Relaxed structures from a DFT study of Fe on Au's site at the 1/2⟨110⟩ 60° dislocation in Au (Fm-3m)

They can include metastable forms and reference structures, such as a clean host or a free molecule. Learned potentials proposed many of the starting structures, and made any amorphous part.

The defect in the dipole's cell (Au629Fe, net moment 3.1 μB), relaxed in PBEsol with the first 426 atoms held:
630
Lattice="43.9403 0 -0.7218 1.2405 28.2963 0.7132 0 0 8.6613" pbc="T T T"
Au 20.598 1.246 -0.286
Au 27.482 3.318 -0.309
Au 32.586 3.256 -0.284
Au 22.343 3.484 -0.265
Au 42.462 10.467 -0.264
Au 44.093 12.923 -0.321
Au 37.706 3.279 -0.156
Au 29.203 5.614 -0.243
Au 34.266 5.583 -0.192
Au 24.117 5.735 -0.234
Au 30.933 7.942 -0.177
Au 25.957 8.037 -0.189
Au 40.888 8.031 -0.162
Au 41.219 1.049 -0.068
Au 39.33 5.637 -0.109
Au 35.922 7.942 -0.146
Au 42.842 3.41 -0.025
Au 19.93 20.302 0.224
Au 3.418 10.666 0.269
Au 1.867 8.208 0.388
Au 1.799 15.387 0.369
Au 20.11 27.293 0.397
Au 0.494 5.775 0.713
Au 44.384 24.811 0.692
Au 2.457 1.239 0.805
Au 4.097 3.591 0.917
Au 23.183 1.144 1.118
Au 7.662 1.351 1.085
Au 30.035 3.273 1.136
Au 18.012 1.334 1.193
Au 12.848 1.4 1.218
Au 35.143 3.259 1.212
Au 24.919 3.391 1.15
Au 19.751 3.582 1.217
Au 31.735 5.588 1.218
Au 26.666 5.664 1.198
Au 21.545 5.822 1.233
Au 5.761 5.899 1.224
Au 43.357 8.107 1.224
Au 40.011 10.398 1.245
Au 41.647 12.837 1.196
Au 43.294 15.285 1.17
Au 38.634 0.983 1.28
Au 9.334 3.659 1.262
Au 14.542 3.7 1.284
Au 36.798 5.597 1.295
Au 16.305 5.97 1.303
Au 33.429 7.931 1.283
Au 28.44 7.978 1.257
Au 38.409 7.977 1.301
Au 23.492 8.119 1.263
Au 18.646 8.322 1.307
Au 25.274 10.454 1.323
Au 43.805 1.14 1.448
Au 40.27 3.332 1.357
Au 41.872 5.698 1.374
Au 11.007 5.981 1.366
Au 9.122 8.33 1.445
Au 13.89 8.419 1.369
Au 20.42 10.669 1.357
Au 15.572 10.831 1.417
Au 22.11 13.006 1.426
Au 10.721 10.801 1.496
Au 12.356 13.234 1.533
Au 17.24 13.196 1.471
Au 18.917 15.545 1.533
Au 4.005 22.616 1.545
Au 2.067 27.171 1.468
Au 5.866 10.718 1.619
Au 7.485 13.149 1.627
Au 9.132 15.587 1.625
Au 14.023 15.634 1.564
Au 20.619 17.889 1.6
Au 10.79 18.008 1.618
Au 15.715 18.008 1.606
Au 7.477 20.34 1.625
Au 12.456 20.394 1.639
Au 9.081 22.722 1.625
Au 5.604 24.982 1.56
Au 7.237 27.334 1.633
Au 4.296 8.295 1.67
Au 4.246 15.476 1.737
Au 5.88 17.917 1.686
Au 2.531 20.204 1.712
Au 17.445 20.357 1.665
Au 14.144 22.739 1.703
Au 19.211 22.674 1.725
Au 10.732 25.063 1.705
Au 0.971 10.565 1.813
Au 2.598 13.026 1.765
Au 0.98 17.745 1.847
Au 20.953 24.951 1.775
Au 15.841 25.058 1.786
Au 22.688 27.201 1.808
Au 12.407 27.382 1.825
Au 17.54 27.356 1.858
Au 43.414 27.073 2.108
Au 1.488 3.501 2.22
Au 3.093 5.848 2.314
Au 5.052 1.319 2.366
Au 20.598 1.246 2.601
Au 10.262 1.38 2.627
Au 27.482 3.318 2.578
Au 32.586 3.256 2.603
Au 22.343 3.484 2.622
Au 6.723 3.623 2.591
Au 29.203 5.614 2.644
Au 42.462 10.467 2.623
Au 44.093 12.923 2.566
Au 44.024 20.101 2.555
Au 15.429 1.388 2.66
Au 37.706 3.279 2.731
Au 11.938 3.695 2.737
Au 17.148 3.66 2.698
Au 34.266 5.583 2.695
Au 24.117 5.735 2.653
Au 18.942 5.908 2.709
Au 30.933 7.942 2.711
Au 35.922 7.942 2.741
Au 25.957 8.037 2.698
Au 40.888 8.031 2.725
Au 21.054 8.219 2.725
Au 41.219 1.049 2.819
Au 39.33 5.637 2.779
Au 8.383 5.939 2.796
Au 13.651 5.997 2.784
Au 11.514 8.386 2.846
Au 16.263 8.397 2.781
Au 22.843 10.556 2.78
Au 17.998 10.77 2.828
Au 42.842 3.41 2.863
Au 13.146 10.839 2.897
Au 19.678 13.114 2.891
Au 14.798 13.238 2.943
Au 1.439 22.538 2.922
Au 3.031 24.902 2.941
Au 6.713 8.3 2.967
Au 8.297 10.752 2.992
Au 9.92 13.196 3.019
Au 11.576 15.624 3.033
Au 16.472 15.608 2.99
Au 18.173 17.963 3.049
Au 6.548 22.679 3.028
Au 4.653 27.264 2.984
Au 5.044 13.1 3.134
Au 6.69 15.538 3.118
Au 8.333 17.971 3.086
Au 13.252 18.023 3.052
Au 4.998 20.283 3.091
Au 19.93 20.302 3.111
Au 9.963 20.378 3.069
Au 14.952 20.387 3.098
Au 11.613 22.74 3.112
Au 8.168 25.039 3.072
Au 3.418 10.666 3.156
Au 3.428 17.845 3.199
Au 16.676 22.719 3.165
Au 18.393 25.019 3.232
Au 13.289 25.069 3.204
Au 9.827 27.364 3.191
Au 1.867 8.208 3.275
Au 1.799 15.387 3.256
Au 20.11 27.293 3.284
Au 14.975 27.384 3.3
Au 0.494 5.775 3.6
Au 44.384 24.811 3.579
Au 2.457 1.239 3.692
Au 4.097 3.591 3.804
Au 23.183 1.144 4.005
Au 7.662 1.351 3.972
Au 30.035 3.273 4.023
Au 24.919 3.391 4.037
Au 18.012 1.334 4.08
Au 12.848 1.4 4.105
Au 35.143 3.259 4.099
Au 19.751 3.582 4.104
Au 9.334 3.659 4.149
Au 31.735 5.588 4.105
Au 26.666 5.664 4.085
Au 21.545 5.822 4.12
Au 5.761 5.899 4.111
Au 28.44 7.978 4.144
Au 43.357 8.107 4.111
Au 40.011 10.398 4.132
Au 41.647 12.837 4.083
Au 43.294 15.285 4.057
Au 38.634 0.983 4.167
Au 40.27 3.332 4.244
Au 14.542 3.7 4.171
Au 36.798 5.597 4.182
Au 16.305 5.97 4.191
Au 33.429 7.931 4.17
Au 38.409 7.977 4.188
Au 23.492 8.119 4.15
Au 18.646 8.322 4.194
Au 25.274 10.454 4.21
Au 20.42 10.669 4.245
Au 43.805 1.14 4.335
Au 41.872 5.698 4.261
Au 11.007 5.981 4.253
Au 9.122 8.33 4.332
Au 13.89 8.419 4.257
Au 15.572 10.831 4.304
Au 22.11 13.006 4.313
Au 10.721 10.801 4.383
Au 12.356 13.234 4.42
Au 17.24 13.196 4.358
Au 18.917 15.545 4.42
Au 4.005 22.616 4.433
Au 5.604 24.982 4.447
Au 2.067 27.171 4.355
Au 5.866 10.718 4.506
Au 7.485 13.149 4.514
Au 9.132 15.587 4.512
Au 14.023 15.634 4.451
Au 20.619 17.889 4.487
Au 10.79 18.008 4.505
Au 15.715 18.008 4.493
Au 7.477 20.34 4.512
Au 12.456 20.394 4.526
Au 9.081 22.722 4.512
Au 7.237 27.334 4.52
Au 4.296 8.295 4.557
Au 4.246 15.476 4.624
Au 5.88 17.917 4.573
Au 2.531 20.204 4.599
Au 17.445 20.357 4.552
Au 14.144 22.739 4.59
Au 19.211 22.674 4.612
Au 10.732 25.063 4.592
Au 0.971 10.565 4.7
Au 2.598 13.026 4.652
Au 0.98 17.745 4.734
Au 20.953 24.951 4.662
Au 15.841 25.058 4.673
Au 22.688 27.201 4.695
Au 12.407 27.382 4.712
Au 17.54 27.356 4.746
Au 43.414 27.073 4.996
Au 1.488 3.501 5.107
Au 3.093 5.848 5.201
Au 5.052 1.319 5.253
Au 44.024 20.101 5.442
Au 20.598 1.246 5.488
Au 10.262 1.38 5.514
Au 15.429 1.388 5.547
Au 27.482 3.318 5.465
Au 32.586 3.256 5.49
Au 22.343 3.484 5.51
Au 6.723 3.623 5.478
Au 29.203 5.614 5.531
Au 24.117 5.735 5.54
Au 42.462 10.467 5.51
Au 44.093 12.923 5.453
Au 37.706 3.279 5.618
Au 11.938 3.695 5.624
Au 17.148 3.66 5.586
Au 34.266 5.583 5.582
Au 18.942 5.908 5.596
Au 30.933 7.942 5.598
Au 35.922 7.942 5.628
Au 25.957 8.037 5.586
Au 40.888 8.031 5.612
Au 21.054 8.219 5.612
Au 41.219 1.049 5.706
Au 39.33 5.637 5.666
Au 8.383 5.94 5.683
Au 13.651 5.997 5.671
Au 11.514 8.386 5.733
Au 16.263 8.397 5.668
Au 22.843 10.556 5.667
Au 17.998 10.77 5.715
Au 42.842 3.41 5.75
Au 13.145 10.839 5.784
Au 19.678 13.114 5.778
Au 14.798 13.238 5.83
Au 1.439 22.538 5.809
Au 3.031 24.902 5.828
Au 6.713 8.3 5.855
Au 8.297 10.752 5.879
Au 9.92 13.196 5.906
Au 11.576 15.624 5.92
Au 16.472 15.608 5.877
Au 13.252 18.023 5.939
Au 18.173 17.963 5.936
Au 6.548 22.679 5.916
Au 4.653 27.264 5.871
Au 3.418 10.666 6.043
Au 5.044 13.1 6.021
Au 6.69 15.538 6.005
Au 8.333 17.971 5.973
Au 4.998 20.283 5.978
Au 19.93 20.302 5.998
Au 9.963 20.378 5.956
Au 14.952 20.387 5.985
Au 11.613 22.74 5.999
Au 8.168 25.039 5.959
Au 1.799 15.387 6.143
Au 3.428 17.845 6.086
Au 16.676 22.719 6.052
Au 18.393 25.019 6.119
Au 13.289 25.069 6.091
Au 9.827 27.364 6.078
Au 1.867 8.208 6.162
Au 20.11 27.293 6.171
Au 14.975 27.384 6.187
Au 0.494 5.775 6.487
Au 44.384 24.811 6.466
Au 2.457 1.239 6.579
Au 4.097 3.591 6.692
Au 23.183 1.144 6.893
Au 7.662 1.351 6.859
Au 30.035 3.273 6.91
Au 24.919 3.391 6.925
Au 43.294 15.285 6.944
Au 18.012 1.334 6.968
Au 12.848 1.4 6.992
Au 35.143 3.259 6.987
Au 19.751 3.582 6.991
Au 9.334 3.659 7.037
Au 31.735 5.588 6.992
Au 26.666 5.664 6.973
Au 21.545 5.822 7.007
Au 5.761 5.899 6.998
Au 28.44 7.978 7.031
Au 23.492 8.119 7.038
Au 43.357 8.107 6.999
Au 40.011 10.398 7.019
Au 41.647 12.837 6.971
Au 38.634 0.983 7.053
Au 40.27 3.332 7.131
Au 14.542 3.7 7.058
Au 36.798 5.597 7.069
Au 41.872 5.698 7.149
Au 11.007 5.981 7.14
Au 16.305 5.97 7.078
Au 33.429 7.931 7.057
Au 38.409 7.977 7.075
Au 18.646 8.322 7.081
Au 13.89 8.419 7.144
Au 25.274 10.454 7.098
Au 20.42 10.669 7.131
Au 43.805 1.14 7.223
Au 9.122 8.33 7.219
Au 15.572 10.831 7.191
Au 22.11 13.006 7.2
Au 17.24 13.196 7.245
Au 2.067 27.171 7.242
Au 10.721 10.801 7.27
Au 12.356 13.234 7.307
Au 18.917 15.545 7.307
Au 14.023 15.634 7.338
Au 4.005 22.616 7.32
Au 5.604 24.982 7.334
Au 4.296 8.295 7.444
Au 5.866 10.718 7.393
Au 7.485 13.149 7.402
Au 9.132 15.587 7.399
Au 20.619 17.889 7.374
Au 10.79 18.008 7.392
Au 15.715 18.008 7.38
Au 7.477 20.34 7.399
Au 12.456 20.394 7.413
Au 17.445 20.357 7.439
Au 9.081 22.722 7.399
Au 7.237 27.334 7.407
Au 2.598 13.026 7.539
Au 4.246 15.476 7.511
Au 5.88 17.917 7.461
Au 2.531 20.204 7.486
Au 14.144 22.739 7.477
Au 19.211 22.674 7.499
Au 20.953 24.951 7.549
Au 10.732 25.063 7.479
Au 0.971 10.565 7.586
Au 0.98 17.745 7.621
Au 15.841 25.058 7.56
Au 22.688 27.201 7.582
Au 12.407 27.382 7.599
Au 17.54 27.356 7.633
Au 43.414 27.073 7.883
Au 1.488 3.502 7.994
Au 5.052 1.319 8.14
Au 3.093 5.848 8.088
Au 44.024 20.101 8.33
Au 10.262 1.38 8.401
Au 15.429 1.388 8.434
Au 6.723 3.623 8.365
Au 11.938 3.695 8.511
Au 17.148 3.66 8.472
Au 18.942 5.908 8.483
Au 21.054 8.219 8.499
Au 8.383 5.939 8.569
Au 13.651 5.997 8.558
Au 11.514 8.386 8.62
Au 16.263 8.397 8.555
Au 22.843 10.556 8.554
Au 17.998 10.77 8.602
Au 6.713 8.3 8.741
Au 13.146 10.839 8.671
Au 19.678 13.114 8.665
Au 14.798 13.238 8.717
Au 1.439 22.538 8.695
Au 3.031 24.902 8.715
Au 8.297 10.752 8.766
Au 9.92 13.196 8.793
Au 11.576 15.624 8.807
Au 16.472 15.608 8.764
Au 13.252 18.023 8.826
Au 18.173 17.963 8.823
Au 9.963 20.378 8.843
Au 6.548 22.679 8.802
Au 8.168 25.039 8.846
Au 4.653 27.264 8.757
Au 5.044 13.1 8.908
Au 6.69 15.538 8.892
Au 8.333 17.971 8.86
Au 4.998 20.283 8.865
Au 14.952 20.387 8.872
Au 11.613 22.74 8.886
Au 16.676 22.719 8.939
Au 3.428 17.845 8.973
Au 18.393 25.019 9.006
Au 13.289 25.069 8.977
Au 9.827 27.364 8.965
Au 14.975 27.384 9.074
Au 30.898 0.941 -0.379
Au 25.765 1.047 -0.359
Au 36.042 0.954 -0.277
Au 37.557 10.348 -0.157
Au 39.202 12.78 -0.186
Au 40.847 15.216 -0.2
Au 42.471 17.648 -0.218
Au 32.637 10.308 -0.127
Au 27.72 10.378 -0.126
Au 29.422 12.736 -0.066
Au 34.315 12.706 -0.105
Au 35.972 15.126 -0.087
Au 37.596 17.57 -0.058
Au 24.542 12.896 -0.036
Au 31.098 15.114 -0.018
Au 26.219 15.236 0.035
Au 32.744 17.538 0.014
Au 39.167 20.023 -0.027
Au 21.355 15.453 0.074
Au 27.907 17.583 0.098
Au 23.056 17.793 0.145
Au 29.713 19.951 0.104
Au 34.324 19.952 0.05
Au 32.194 22.243 0.101
Au 37.487 22.381 0.129
Au 24.862 20.129 0.198
Au 26.917 22.434 0.215
Au 33.91 24.609 0.189
Au 28.718 24.678 0.227
Au 21.757 22.604 0.271
Au 39.145 24.697 0.321
Au 23.527 24.86 0.304
Au 30.447 26.932 0.264
Au 35.599 26.934 0.291
Au 25.273 27.099 0.325
Au 40.816 26.999 0.544
Au 42.772 22.468 0.582
Au 33.464 0.938 1.093
Au 28.336 0.975 1.065
Au 30.175 10.327 1.317
Au 35.099 10.315 1.307
Au 36.759 12.734 1.305
Au 38.407 15.17 1.306
Au 40.024 17.602 1.318
Au 41.592 20.024 1.273
Au 31.869 12.702 1.361
Au 26.978 12.799 1.392
Au 33.534 15.104 1.392
Au 35.166 17.532 1.429
Au 28.654 15.145 1.455
Au 23.787 15.344 1.5
Au 30.32 17.499 1.516
Au 32.019 19.883 1.538
Au 36.75 19.992 1.483
Au 25.482 17.684 1.568
Au 27.286 20.025 1.608
Au 34.855 22.336 1.562
Au 29.543 22.355 1.621
Au 31.327 24.601 1.633
Au 22.405 20.223 1.659
Au 40.106 22.418 1.684
Au 24.322 22.519 1.693
Au 36.527 24.657 1.657
Au 26.115 24.761 1.71
Au 33.017 26.916 1.703
Au 27.861 27.004 1.732
Au 38.202 26.966 1.827
Au 41.77 24.726 1.988
Au 30.897 0.939 2.509
Au 25.764 1.049 2.528
Au 36.042 0.954 2.61
Au 37.557 10.348 2.73
Au 39.202 12.779 2.701
Au 40.847 15.216 2.687
Au 42.472 17.648 2.669
Au 32.637 10.306 2.759
Au 27.719 10.376 2.761
Au 29.42 12.728 2.822
Au 34.315 12.701 2.782
Au 35.968 15.13 2.797
Au 37.588 17.573 2.827
Au 24.541 12.895 2.851
Au 31.096 15.091 2.873
Au 26.218 15.234 2.923
Au 32.749 17.48 2.922
Au 39.17 20.022 2.859
Au 21.355 15.453 2.962
Au 27.898 17.578 2.987
Au 23.057 17.793 3.033
Au 29.659 19.935 3.027
Au 34.376 19.934 2.974
Au 32.205 22.307 3.025
Au 37.482 22.377 3.014
Au 24.858 20.128 3.086
Au 26.914 22.428 3.102
Au 33.919 24.616 3.072
Au 28.722 24.673 3.111
Au 21.756 22.604 3.158
Au 39.141 24.695 3.208
Au 23.526 24.86 3.19
Au 30.445 26.934 3.152
Au 35.6 26.935 3.178
Au 25.273 27.099 3.212
Au 40.815 26.998 3.431
Au 42.773 22.468 3.469
Au 33.463 0.938 3.98
Au 28.336 0.975 3.954
Au 30.175 10.325 4.205
Au 35.099 10.313 4.196
Au 36.758 12.735 4.191
Au 38.406 15.17 4.19
Au 40.022 17.602 4.202
Au 41.591 20.023 4.162
Au 31.869 12.696 4.251
Au 26.978 12.799 4.28
Au 28.654 15.146 4.345
Au 33.534 15.096 4.288
Au 35.167 17.526 4.328
Au 23.788 15.344 4.388
Au 30.321 17.498 4.397
Au 36.753 19.99 4.385
Au 34.856 22.336 4.449
Au 25.484 17.685 4.459
Au 32.015 19.886 4.463
Au 27.288 20.027 4.51
Au 22.406 20.223 4.549
Au 29.537 22.359 4.503
Au 31.329 24.597 4.531
Au 36.526 24.657 4.545
Au 40.106 22.418 4.57
Au 24.322 22.519 4.579
Au 26.116 24.762 4.595
Au 33.016 26.915 4.59
Au 27.861 27.005 4.616
Au 38.201 26.966 4.715
Au 41.77 24.726 4.874
Au 30.898 0.94 5.396
Au 25.765 1.048 5.415
Au 36.042 0.954 5.497
Au 32.637 10.306 5.648
Au 37.557 10.348 5.617
Au 27.719 10.377 5.649
Au 39.202 12.78 5.588
Au 40.847 15.216 5.574
Au 42.47 17.648 5.556
Au 29.421 12.733 5.711
Au 34.315 12.703 5.67
Au 24.542 12.896 5.739
Au 35.972 15.125 5.685
Au 37.596 17.57 5.713
Au 39.168 20.022 5.747
Au 31.097 15.105 5.764
Au 26.22 15.238 5.811
Au 21.355 15.453 5.849
Au 32.745 17.523 5.828
Au 27.91 17.586 5.877
Au 23.056 17.793 5.92
Au 29.715 19.96 5.945
Au 34.329 19.954 5.897
Au 32.188 22.242 5.946
Au 37.486 22.38 5.9
Au 24.863 20.129 5.973
Au 26.917 22.435 5.991
Au 21.757 22.604 6.045
Au 33.908 24.608 5.955
Au 28.717 24.68 5.998
Au 30.448 26.931 6.038
Au 39.144 24.696 6.094
Au 23.527 24.86 6.077
Au 35.599 26.934 6.064
Au 25.273 27.099 6.099
Au 40.816 26.998 6.318
Au 42.773 22.468 6.356
Au 28.337 0.973 6.84
Au 33.463 0.938 6.867
Au 41.59 20.023 7.048
Au 30.176 10.328 7.092
Au 35.099 10.316 7.082
Au 31.869 12.703 7.137
Au 36.759 12.733 7.079
Au 38.407 15.17 7.079
Au 40.024 17.602 7.091
Au 26.978 12.801 7.167
Au 33.534 15.105 7.172
Au 28.659 15.159 7.231
Au 35.182 17.52 7.207
Au 23.788 15.344 7.274
Au 30.343 17.548 7.287
Au 25.483 17.684 7.343
Fe 32.027 19.878 7.327
Au 36.752 19.992 7.266
Au 34.87 22.357 7.337
Au 27.289 20.027 7.39
Au 22.408 20.224 7.434
Au 29.546 22.379 7.395
Au 31.339 24.604 7.413
Au 36.529 24.663 7.433
Au 40.107 22.419 7.458
Au 24.322 22.52 7.466
Au 26.116 24.763 7.484
Au 33.022 26.917 7.478
Au 27.861 27.006 7.505
Au 38.202 26.967 7.602
Au 41.771 24.727 7.761
